Computed values

Task: estimate the r2SCAN+U result for SrCuO2(O2) (P-1).
Answer: calculated E_gap 1.19 eV